DFT results

Within r²SCAN, the rhodium telluride Rh$_{7}$Te [Fm$\bar{3}$m] is found to have a closest Rh–Rh contact distance of 2.73 Å and a shortest Rh–Te distance of 2.73 Å.
the erbium osmium silicide ErOs$_{2}$Si$_{2}$ [I4/mmm] was studied in r²SCAN, where its shortest Os–Si distance equals 2.38 Å and its shortest Er–Os distance equals 3.16 Å.
SrCa2Bi2 [P-3m1] was studied in r2SCAN+rVV10, where its shortest Ca–Bi distance equals 3.15 Å and its shortest Sr–Bi distance equals 3.54 Å.
Fr2RaI4 [C2/m] was studied in r2SCAN+rVV10, where its shortest Ra–I distance equals 3.49 Å and its shortest Fr–I distance equals 3.94 Å.
Within r²SCAN, Li$_{8}$Sb$_{2}$Te [Immm] is found to have a closest Li–Li contact distance of 2.70 Å, a shortest Li–Sb distance of 2.79 Å and a shortest Li–Te distance of 2.79 Å.
the rubidium thallium zinc chloride RbTl$_{2}$ZnCl$_{5}$ [I4/mcm] was studied in r2SCAN+rVV10, where its shortest Zn–Cl distance equals 2.26 Å, its shortest Tl–Cl distance equals 3.14 Å and its shortest Rb–Cl distance equals 3.45 Å.
intermetallic ScNi$_{5}$Ga$_{7}$ [Imm2] was studied in r²SCAN, where its shortest Ni–Ga distance equals 2.38 Å, its closest Ga–Ga contact distance equals 2.59 Å and its shortest Sc–Ga distance equals 2.75 Å.
Within r2SCAN+U, the scandium tungsten molybdenum oxide ScWMoO$_{6}$ [P$\bar{3}$1c] is found to have a shortest W–O distance of 1.92 Å, a shortest Sc–O distance of 2.10 Å and a shortest Mo–O distance of 2.15 Å.
intermetallic Ti$_{4}$Fe$_{5}$Zn [P4/mmm] was studied in r²SCAN, where its shortest Fe–Zn distance equals 2.55 Å and its shortest Ti–Fe distance equals 2.60 Å.
Within r²SCAN, HfMoAs4 [Cm] is found to have a closest As–As contact distance of 2.45 Å, a shortest Mo–As distance of 2.61 Å and a shortest Hf–As distance of 2.76 Å.
Within r2SCAN+rVV10, U3ZrSb5 [P63/mcm] is found to have a shortest Zr–Sb distance of 2.95 Å, a closest Sb–Sb contact distance of 3.11 Å and a shortest U–Sb distance of 3.20 Å.
Within r²SCAN, intermetallic HfZr [C2/m] is found to have a closest Zr–Zr contact distance of 3.13 Å and a closest Hf–Hf contact distance of 3.14 Å.
Within r2SCAN+rVV10, CNS$_{2}$F$_{5}$ [P$\bar{1}$] is found to have a shortest C–N distance of 1.22 Å, a shortest C–S distance of 1.54 Å and a shortest S–F distance of 1.58 Å.
Within r2SCAN+U+rVV10, Cu$_{2}$Bi$_{2}$CaSr$_{2}$O$_{8}$ [Ccc2] is found to have a shortest Cu–O distance of 1.91 Å, a shortest Bi–O distance of 2.01 Å, a shortest Ca–O distance of 2.45 Å and a shortest Sr–O distance of 2.54 Å.
the sodium chromium neptunium sulfide Na$_{2}$Cr$_{2}$NpS$_{6}$ [C2/m] was studied in r²SCAN, where its shortest Cr–S distance equals 2.43 Å, its shortest Np–S distance equals 2.66 Å and its shortest Na–S distance equals 2.80 Å.
Within r²SCAN, intermetallic Ti$_{6}$WRu$_{5}$ [Immm] is found to have a shortest Ti–Ru distance of 2.65 Å and a shortest Ti–W distance of 2.67 Å.
Within r2SCAN+U, Mn$_{4}$P$_{7}$O$_{24}$ [P$\bar{1}$] is found to have a shortest P–O distance of 1.47 Å and a shortest Mn–O distance of 1.83 Å.
CsEuMnO3 [Cmcm] was studied in r2SCAN+U, where its shortest Mn–O distance equals 1.95 Å, its shortest Eu–O distance equals 2.36 Å and its shortest Cs–O distance equals 3.20 Å.
Within r2SCAN+rVV10, C$_{13}$H$_{11}$CuN$_{3}$O$_{6}$ [P$\bar{1}$] is found to have a shortest O–H distance of 0.98 Å, a shortest C–H distance of 1.08 Å, a shortest C–O distance of 1.23 Å, a shortest C–N distance of 1.29 Å, a closest C–C contact distance of 1.38 Å and a shortest Cu–N distance of 1.89 Å.
NaSCN·2H$_{2}$O [C2/c] was studied in r2SCAN+rVV10, where its shortest O–H distance equals 0.97 Å, its shortest C–N distance equals 1.18 Å, its shortest C–S distance equals 1.63 Å and its shortest Na–O distance equals 2.38 Å.
Within r2SCAN+rVV10, C$_{10}$H$_{28}$Cl$_{4}$P$_{4}$Si [P$\bar{1}$] is found to have a shortest C–H distance of 1.09 Å, a shortest C–P distance of 1.80 Å and a shortest Si–Cl distance of 2.23 Å.
Within r²SCAN, the lanthanum gallium silicide La$_{2}$GaSi$_{3}$ [Pmm2] is found to have a closest Si–Si contact distance of 2.37 Å, a shortest Ga–Si distance of 2.41 Å and a shortest La–Si distance of 3.19 Å.
intermetallic Rh$_{2}$HfGa [I4/mmm] was studied in r²SCAN, where its shortest Rh–Ga distance equals 2.72 Å and its shortest Rh–Hf distance equals 2.72 Å.
intermetallic MgHfPt$_{2}$ [P4/mmm] was studied in r²SCAN, where its shortest Hf–Pt distance equals 2.80 Å and its shortest Mg–Pt distance equals 2.84 Å.
Sr2SnS4 [Cmmm] was studied in r2SCAN+rVV10, where its shortest Sn–S distance equals 2.59 Å and its shortest Sr–S distance equals 2.95 Å.
Within r²SCAN, intermetallic SrScPd$_{2}$ [P4/mmm] is found to have a shortest Sc–Pd distance of 2.82 Å and a shortest Sr–Pd distance of 3.27 Å.
intermetallic La$_{6}$IrSn$_{2}$ [P$\bar{6}$2m] was studied in r²SCAN, where its shortest La–Ir distance equals 3.00 Å and its shortest La–Sn distance equals 3.39 Å.
C$_{10}$H$_{4}$N$_{2}$S$_{4}$ [P2$_{1}$/c] was studied in r2SCAN+rVV10, where its shortest C–H distance equals 1.08 Å, its shortest C–N distance equals 1.16 Å, its closest C–C contact distance equals 1.37 Å and its shortest C–S distance equals 1.68 Å.
the strontium platinum tin antimonide SrPt$_{2}$SnSb [P2$_{1}$/m] was studied in r²SCAN, where its shortest Pt–Sb distance equals 2.65 Å, its shortest Pt–Sn distance equals 2.69 Å and its shortest Sr–Pt distance equals 3.23 Å.
the ytterbium mercury fluoride YbHgF$_{4}$ [P4/mmm] was studied in r²SCAN, where its shortest Yb–F distance equals 2.30 Å and its shortest Hg–F distance equals 2.58 Å.
the radium silver bromide Ra$_{2}$AgBr$_{6}$ [P2$_{1}$/c] was studied in r2SCAN+rVV10, where its shortest Ag–Br distance equals 2.61 Å and its shortest Ra–Br distance equals 3.34 Å.
Within r2SCAN+rVV10, C20H12Br2N2 [P-1] is found to have a shortest C–H distance of 1.08 Å, a shortest C–N distance of 1.32 Å, a closest C–C contact distance of 1.37 Å and a shortest C–Br distance of 1.90 Å.